crystal; symmetry; case; theory; e²qQ/h for ⁶⁹Ga [MHz]; net spin within the atom's Voronoi cell [electrons]
GaN; -; strontium incorporated on the gallium sublattice, charge 0, spin 1/2, about Cs symmetry, nucleus: Ga with 4 N at 1.92 to 1.98 Å, 1.98 Å from the atom with the most spin; r2SCAN on HSE06 geometries; 24.1; -0.006
β-Ga2O3; C2/m; Al on Ga's site next to Li on Ga's site, charge 0, spin 1, on the Ga site with 4 O at a mean 1.84 Å and the Ga site with 6 O at a mean 2.00 Å, about C1 symmetry, nucleus: Ga with 4 O at 1.81 to 1.89 Å, 1.89 Å from the atom with the most spin; DD-PBE0 on HSE06 geometries; -24.7; -0.006